[r2SCAN meta-GGA] melt-quenched amorphous InGaZnO₄ (quench rate 270 K/ps), O atom (bonded to 2 Ga and 1 Zn; 3.43 Å from the defect) at interstitial H (charge -1; as a hydroxyl; nearest metals Zn at 2.4 Å, Zn at 2.5 Å, In at 2.7 Å, In at 2.8 Å and Ga at 3.2 Å) (remark: not checked against measurements; a learned potential made the glass; metals trap two of the electrons, and in HSE06 such forms are almost never as stable as charge +1; without the cell's charged background, about 0.2 eV higher per unit of positive charge; with the core hole its sign may differ): initial-state contribution to the O 1s binding energy shift from the average over O atoms in the defect-free film = 0.04 eV, initial-state O 1s core-level binding energy shift relative to the same atom in the defect-free structure = 0.02 eV